DFT results

Within DFT-HSE06, Ge4TeSe3 (P3m1) is found to have a calculated bandgap energy of 0.20 eV.
Li2Mn3Cl2F8 (Cm) was studied in DFT-r2SCAN, where its calculated bandgap energy equals 1.47 eV.